When the (001) facet of MnTe2 (space group Pa-3) (10.1 Å film) is calculated with PBE, the net spin moment is 1.11 μB per atom.
When CoAgCu2 (space group P3m1) is calculated with r²SCAN, the net spin moment is 0.50 μB per atom.